Computed values

[DFT (r2SCAN)] GeSi₃ in Cc, +3% uniaxial strain along [100]: longest center-to-vertex distance in the Si coordination polyhedron = 2.464 Å, mean strain normal to the load axis = -0.527 %
[DFT (r2SCAN)] BaSr₅Si₂O₁₀ in Fmm2, -1.2% biaxial strain in the (001) plane: longest center-to-vertex distance in the Si coordination polyhedron = 1.636 Å, lattice strain Δd/d_0 of the (001) planes = 1.088 %
[HSE06+D3] orthorhombic SiS2 in Ibam, -1.5% uniaxial strain along [100]: longest center-to-vertex distance in the Si coordination polyhedron = 2.125 Å
[DFT (r2SCAN)] Ge₃Si₃C₂ in Pmm2, at 3 GPa: longest center-to-vertex distance in the Si coordination polyhedron = 2.302 Å, ΔV/V_0 = -2.321 %
[hybrid DFT (HSE06)] Ag₂SiSe₃ in P2₁/c, -1.2% uniaxial strain along [010]: longest center-to-vertex distance in the Si coordination polyhedron = 2.324 Å, mean strain normal to the load axis = 0.439 %
[DFT (r2SCAN)] Sn4SiGe5 in Imm2, -3% biaxial strain in the (010) plane: longest center-to-vertex distance in the Si coordination polyhedron = 2.469 Å, lattice strain Δd/d_0 of the (010) planes = 2.216 %
[DFT (PBEsol)] GeSi₂ in Imma, -1% biaxial strain in the (001) plane: longest center-to-vertex distance in the Si coordination polyhedron = 2.389 Å, lattice strain Δd/d_0 of the (001) planes = 0.775 %
[DFT (r2SCAN)] Si₄GeSn₃ in Cmm2, +3% biaxial strain in the (001) plane: longest center-to-vertex distance in the Si coordination polyhedron = 2.617 Å, lattice strain Δd/d_0 of the (001) planes = -2.442 %
[DFT (r2SCAN)] SiSn in Pmma, +2.4% biaxial strain in the (001) plane: longest center-to-vertex distance in the Si coordination polyhedron = 2.624 Å, lattice strain Δd/d_0 of the (001) planes = -1.955 %
[hybrid DFT (HSE06)] Cu₂ZnSiS₂Se₂ in Fmm2, at 4 GPa: longest center-to-vertex distance in the Si coordination polyhedron = 2.258 Å, ΔV/V_0 = -4.783 %
[DFT (PBEsol)] SnSi₃ in Cmcm, -1.5% biaxial strain in the (100) plane: longest center-to-vertex distance in the Si coordination polyhedron = 2.519 Å, lattice strain Δd/d_0 of the (100) planes = 1.247 %
[DFT (r2SCAN)] SnSiGe2 in Pm, +1% uniaxial strain along [010]: longest center-to-vertex distance in the Si coordination polyhedron = 2.560 Å, mean strain normal to the load axis = -0.204 %